- zinc metasilicate ilmenite: DFT-PBEsol ΔE relative to Imm2 -78.96 meV atom⁻¹
- 2H-silicon carbide, wurtzite starting geometry: DFT-PBEsol ΔE relative to Imm2 -655.7 meV atom⁻¹
- Mg2CdWTe6 (I4/m): DFT (LDA) (remark: doubtful: it includes the strain energy of another functional's geometry) ΔE relative to Imm2 98.52 meV atom⁻¹
- Ca3ZnO4 (Pm-3m): DFT-PBEsol (remark: doubtful: it includes the strain energy of another functional's geometry) ΔE relative to Imm2 -43.42 meV atom⁻¹